DFT results

crystal & symmetry & method & result \\
\hline
In$_2$NpBr$_6$ & P2$_1$/c, monoclinic & r2SCAN+rVV10 & minimum neptunium–bromine bond distance d$_{min}$ 2.76 angstrom; minimum indium–bromine bond distance d$_{min}$ 3.27 angstrom \\
Na6HgF8 & Fm-3m & r²SCAN & electron effective mass for density of states calculations 0.80 m₀; conduction band effective density of states N$_c$ at 300 K 1.8e+19 cm⁻³; energy distance from the lowest conduction band to the next 4.31 eV; hole effective mass 7.1 m₀; density of states effective mass of holes 19 m₀; valence-band effective DOS at 300 K 2.1e+21 cm⁻³ \\
Mn$_{24}$Ni$_5$ & C2, monoclinic & r²SCAN & magnetic moment per atom 0.00 μB per atom \\
In$_7$Se$_{10}$ & R32, rhombohedral & r2SCAN+rVV10 & formation energy per atom -0.66 eV per atom \\